Computed values

## Pr3Pt3Sb4 (space group I-43d)
r2SCAN meta-GGA results
formation energy: -1.14 eV/atom

## ZnAg3F6 (space group P21/c)
r²SCAN+rVV10 results
formation energy: -1.65 eV/atom